Calculated properties

PBEsol+SOC predicts that Au12InSi (space group #148) has a volume of 17.2 Å³/atom.

r2SCAN predicts that a (110)-oriented surface of V5Ir4Pt (space group #123) (thickness t = 7.7 Å) has a surface energy of 3.17 J/m2.

HSE06+D3(BJ) gives iodine on the sulfur site (I_S) (next to 3 W) in WMoS2Te2 (space group #11) (1 out of 8) a density of states within about 0.4 eV of the Fermi level of 0.247 states/eV per atom.

PBE0 gives SbAsSSe2 (space group #8) a computed band gap of 1.32 eV.

PBEsol predicts that CdAl4SbAs3Se (space group #6) has a computed band gap of 0.76 eV.

HSE06 gives Mg substituting for Sb in rhombohedral Sb (space group R-3m) (1 in 32) a density of states within about 0.4 eV of the Fermi level of 0.164 states/eV per atom.

PBEsol gives Pd5S2 (space group #15) a formation energy of -0.26 eV/atom.

PET-MAD-S 1.6 (machine-learned potential) gives a (110)-oriented surface of Cu4As (space group #87) (thickness t = 12.3 Å) a surface energy of 1.51 J/m2.

r2SCAN gives Y2Ir4NiGa3 (space group #21) a lattice constant a of 5.755 Å, a lattice constant b of 5.759 Å and a lattice constant c of 10.49 Å.

r2SCAN+rVV10 predicts that SbPbF7 (space group #2) has a lattice constant a of 4.682 Å, a lattice constant b of 7.350 Å and a lattice constant c of 7.564 Å.

r2SCAN gives PtPd4Cu4 (space group #139) a formation energy of -0.10 eV/atom.

TASK predicts that the (111) surface of Rb2ZrBr6 (space group Fm-3m) (18.4 Å film) has a computed smallest direct gap of 3.909 eV.

OFR2 gives a neutral Sn-on-Tl antisite in Tl2Sn2S3 (space group C2/c) (28-atom cell, from the pure elements) (remark: doubtful: it includes the strain energy of another functional's geometry) a formation energy of 0.82 eV.

GAM gives a sheet of H3CdSI3 (space group #1) (layer count 2) (remark: doubtful) an ionization potential of 5.19 eV.

LDA gives the (001) surface of IrPt (space group I41/amd) (3.9 Å film) (remark: doubtful) a density of states within about 0.2 eV of the Fermi level of 1.594 states/eV per atom.

r2SCAN predicts that erbium on the strontium site (Er_Sr) (8-fold site) in SrHfO3 (space group #63) (with 25% erbium) (remark: doubtful) has a net spin moment of the cell of 2.43 μB and a largest spin moment on one atom of 2.428 μB.

HSE06@PBE predicts that La2YAlO6 (space group #148) has a computed widest gap near the Fermi level of 7.187 eV and a computed gap between filled and empty levels of 7.187 eV.

r2SCAN gives the (100) surface of W5Ag3 (space group Immm) (5.0 Å film) (remark: doubtful: the cell's symmetry or starting geometry may have kept it from a lower structure) a density of states within about 0.2 eV of the Fermi level of 0.917 states/eV per atom.

HISS predicts that Ti substituting for Cu in chalcopyrite CuGaTe2 (space group I-42d) (1 in 8) (remark: doubtful: the moment doesn't fit the electron count, so bands are partly filled on this k-mesh) has a computed widest gap near the Fermi level of 1.724 eV, a computed gap between filled and empty levels of 0.000 eV, a net spin moment of the cell of 2 μB and a largest spin moment on one atom of 1.710 μB. Experimentally, undoped CuGaTe2 (chalcopyrite, I-42d) has a band gap of 1.23 eV.

r2SCAN predicts that BaSrLa8Mg2 (space group #139) has a density of 4.991 g/cm³, a mean distance to the nearest neighbour of 3.602 Å, a lattice constant a of 5.449 Å, a lattice constant c of 31.04 Å, a mean distance from Sr to its 12 nearest neighbours of 4.059 Å and a mean distance from Ba to its 12 nearest neighbours of 4.059 Å.

PET-MAD-S 1.6 (machine-learned potential) gives a neutral carbon vacancy defect (Vac_C) (site 2 of 2) in Zr8Ge2C3N3 (space group #164) (48-atom simulation cell, with respect to the elemental phases) a formation energy of 2.34 eV.

SevenNet-0 (machine-learned potential) gives a (010)-oriented surface of ThZrTiO6 (space group #8) (thickness t = 3.9 Å) a surface energy of 0.71 J/m2.

r2SCAN predicts that Cd4AlGa3Bi4Te4 (space group #160) has an energy of mixing from CdGaBiTe and CdAlBiTe in the R3m structure of 0.883 meV/atom.

MACE-MPA-0 (machine-learned potential) predicts that CsKO (space group #12) has a lowest optical phonon at the zone centre (negative if imaginary) of 43.82 cm⁻¹.